Na2MgSnSe4 (I-4), (100) surface, 17.2 Å film by HISS -> calculated smallest direct gap 2.982 eV
BeZnSe2(110) (Pmn21), 10.2 Å thin film by HSE06 -> calculated smallest direct gap 2.618 eV
AgCuAl2Se4(100) (I-42m), 5.6 Å thin film by r2SCAN -> calculated smallest direct gap 1.183 eV
SrSbS2I(110) (P21/m), 4.2 Å thin film by HSE06 -> calculated smallest direct gap 3.103 eV
CoCl3 (P-31m), sheet, 1 layer by HSE06 -> calculated smallest direct gap 3.571 eV
SnGeO4 (C2/m), (001) surface, 22.3 Å film by HSE06 -> calculated smallest direct gap 4.164 eV
CuAlSTe(010) (Cc), 7.9 Å thin film by HSE06 -> calculated smallest direct gap 2.551 eV
Ba4As2O(100) (I4mm), 5.1 Å thin film by HSE06 -> calculated smallest direct gap 1.173 eV